Computed values

With r2SCAN, we obtain for Mg2VNi3Sb3 (Cc, monoclinic) a mean Bader basin volume (Mg) of 5.8 Å³, a mean Bader basin volume (V) of 11.7 Å³, a mean Bader basin volume (Ni) of 16.9 Å³ and a mean Bader basin volume (Sb) of 27.8 Å³.
With HSE06, we obtain for Cs2PdRh2S4 (Fmmm, orthorhombic) a sizes of the largest moments within atomic spheres (Rh) of 0.71 μB.
Calculations on KHgCrCl6 (P-31c, trigonal) with r2SCAN+U+rVV10 yield a nearest neighbours (Cr–Cl) of 2.36 Å, a nearest neighbours (Hg–Cl) of 2.67 Å and a nearest neighbours (K–Cl) of 3.07 Å.
With r2SCAN+rVV10, we obtain for PrAsTe (Pnma) a hole mass (along a) of 0.24 m_e, a hole mass (along b) of 0.33 m_e and a hole mass (along c) of 1.1 m_e.
With r2SCAN+U shifted to the HSE06 gap, we obtain for Ba4Mn3AmO12 (R-3m, rhombohedral) a refractive index at long wavelengths of 2.23, an electronic permittivity of 4.95, a refractive index at 589 nm of 2.33, a birefringence at long wavelengths of 0.148, a birefringence at 589 nm of 0.210 and a Abbe number of 15.
With r2SCAN, we obtain for Mg2Zr3NiIr2Al (Amm2) an elastic constant (C44) of 46.6 GPa, an elastic constant (C55) of 77.6 GPa and an elastic constant (C66) of 67.2 GPa.
Calculations on Fe3Ni2Pt4 (C2/m, monoclinic) with r2SCAN yield a shear modulus of 81.5 GPa, a Young's modulus of 217 GPa, a Poisson ratio of 0.33, a density of 14.7 g/cm³, a hydrostatic bulk modulus of 216 GPa and a universal anisotropy index of 0.76.
Calculations on HfZrPd2 (Amm2, orthorhombic) with r2SCAN yield a shear modulus of 37.4 GPa, a Young's modulus of 104 GPa, a Poisson ratio of 0.39, a density of 10.7 g/cm³, a hydrostatic bulk modulus of 150 GPa and a universal anisotropy index of 5.1.